Within r2SCAN, Mg2Si5N8 (space group Cc, No. 9) is found to have a vibrational free energy at 50 K of 105 meV atom⁻¹, a vibrational free energy at 100 K of 104 meV atom⁻¹, a vibrational free energy at 200 K of 100 meV atom⁻¹, a vibrational free energy at 298 K of 92 meV atom⁻¹, a vibrational free energy at 600 K of 36 meV atom⁻¹ and a vibrational free energy at 1000 K of -87 meV atom⁻¹.
Within r2SCAN, Fe2C2N3H3F5 (space group C2/c, No. 15) is found to have a vibrational free energy at 50 K of 134 meV atom⁻¹, a vibrational free energy at 100 K of 133 meV atom⁻¹, a vibrational free energy at 200 K of 124 meV atom⁻¹, a vibrational free energy at 298 K of 109 meV atom⁻¹, a vibrational free energy at 600 K of 34 meV atom⁻¹ and a vibrational free energy at 1000 K of -110 meV atom⁻¹.
ZnCr2O6 (space group C2/m) was studied in r2SCAN+U, where its vibrational free energy at 50 K equals 74 meV atom⁻¹, its vibrational free energy at 100 K equals 73 meV atom⁻¹, its vibrational free energy at 200 K equals 63 meV atom⁻¹, its vibrational free energy at 298 K equals 47 meV atom⁻¹, its vibrational free energy at 600 K equals -38 meV atom⁻¹ and its vibrational free energy at 1000 K equals -205 meV atom⁻¹.
Within r2SCAN+U, Cu2NiSnO4 (space group P2/m, No. 10) is found to have a vibrational free energy at 50 K of 62 meV atom⁻¹, a vibrational free energy at 100 K of 60 meV atom⁻¹, a vibrational free energy at 200 K of 48 meV atom⁻¹, a vibrational free energy at 298 K of 29 meV atom⁻¹, a vibrational free energy at 600 K of -65 meV atom⁻¹ and a vibrational free energy at 1000 K of -247 meV atom⁻¹.